Calculated properties

compound & space group & case & theory & remark & result & lab value \\
\hline
lanthanum niobate (LaNbO$_{4}$) & P-4m2, tetragonal & at the lattice parameters of YNbO$_{4}$ & PBEsol & doubtful & direction-averaged hole mass m$_{h}$ (harmonic mean) 1.144 mₑ & - \\
Ge$_{2}$Ga$_{2}$O$_{5}$ & P-3m1, trigonal & - & PBE & - & calculated smallest valence-to-conduction band gap at the same k-point 0.808 eV & - \\
intermetallic Fe$_{3}$PbSn & R-3m, rhombohedral & shear strain of +5.4% between the [0001] and [1-100] directions & PBE & - & density of states within about 0.2 eV of the Fermi energy 0.588 states/eV per atom; largest atomic spin magnetic moment 2.258 μ_B; strain-induced change in total energy 7.030 meV/atom; shearing stress (τ) 2.344 GPa & - \\
TiHI & P6$_{3}$/mmc, hexagonal & - & PBE & - & ρ$_{calc}$ 3.912 g/cm^3; mean nearest-neighbor separation 2.153 Å; unit-cell parameter a 4.856 Å; length of lattice vector c 7.310 Å; mean Ti-site bond distance (CN = 2) 1.827 Å & - \\
MnZn$_{5}$O$_{6}$ (manganese zinc oxide) & P3m1, trigonal & -1.5% [11-20] uniaxial strain & PBE & - & atomic volume 12.6 A^3/atom & - \\
BNi$_{3}$Zn & Pm$\bar{3}$m, #221 & - & PBE & - & density of states within about 0.2 eV of the Fermi energy 0.716 states/eV per atom & - \\
titanium dioxide (TiO$_{2}$) & P3$_{2}$21, trigonal & (0001)-plane biaxial strain: +1.6% & PBEsol & - & unit-cell parameter a 5.804 Å; length of lattice vector c 6.140 Å; ρ$_{calc}$ 2.221 g/cm^3; mean nearest-neighbor separation 1.812 Å; minimum first-shell coordination distance d$_{min}$ of Ti 1.812 Å; maximum distance from Ti to its first-shell neighbors 1.812 Å & unstrained TiO2 (rutile, P42/mnm): density = 4.24 g/cm³ \\
Sr3Ca3Au2ZnHg & Amm2 & -2.4% biaxial strain in the (001) plane & PET-OMAD-S (machine-learned potential) & - & strain-induced change in total energy 5.541 meV/atom; mean in-plane stress σ$_{∥}$ (positive = tensile) -1.229 GPa & - \\